Calculations on CH3OH on EtCp-precovered Rh(211) (1.7 EtCp/nm²) (cell cross-section 1.78 nm^2) with RPBE//rev-vdW-DF2 (remark: the same calculation in rev-vdW-DF2 missed its lab check on clean surfaces; the clean surface's cell may differ in width) yield a shift in adsorption energy vs. the clean surface (positive if weaker) of 0.18 eV.

With HSE06 hybrid DFT, we obtain for a regular Hf-O bond near the interface of HfO2 on Si(001) (1.7 Å into the amorphous HfO2 from interface 1, the upper (001) face of Si against HfO2, total charge 0, reaction: among the atoms of Hf-O + HF, a step that breaks Si-O, O-Hf, O-H and Hf-F and forms Si-F, O-H and O-Hf) (remark: one path at one site in one model; not checked against measurements) an IS energy referenced to the separated reactants, neutral site and gas-phase HF of -0.62 eV and a relative energy of the final state (zero: separated neutral site and HF gas molecule) of 0.83 eV.